Simulation summary

scheelite LuNbO₄, +1.6% (001) biaxial strain
functional: HSE06
cell parameter a: 5.228 Å
cell parameter along the c axis: 10.76 Å
ρ: 7.493 g cm⁻³
mean NN distance: 1.947 Å
smallest first-neighbour distance of niobium: 1.868 Å
maximum first-shell Nb–neighbour separation r_max: 1.868 Å